zirconium monosilicide (Cmcm, no. 63), 0.2 at% Zr above stoichiometry by RPBE + dilute-defect thermodynamics (remark: the same calculation in r2SCAN missed its lab check on diffusion in compounds; a lower path may exist) → E_a,eff for V_Zr-mediated diffusion along [001] at 300 °C (formation + migration) 7.07 eV, E_a = E_f + E_m for diffusion along [001] mediated by Si antisite-vacancy pairs at 300 °C, effective value 12.79 eV, Q_eff (Zr interstitial, ∥ c, 300 °C), formation plus migration 7.18 eV